DFT results

Q: What does rev-vdW-DF2//r²SCAN+rVV10 give for the reaction O-[C4H12NSi]* + MoCl5 → O-MoCl4* + [C4H12NSi]Cl at a full inhibitor layer of bis(dimethylamino)dimethylsilane (bound by SiMe2(NMe2)2 + H* → SiC4H12N* + C2H7N; 1.7 per nm²), less one molecule per cell, on amorphous HfO2 with 6.7 OH/nm² (in-plane cell area 1.19 nm²) (remark: not checked against measurements; its electronic state is in doubt; one patch of a glass that a learned potential made)?
A: The activation barrier (from the adsorbed state) is 0.75 eV.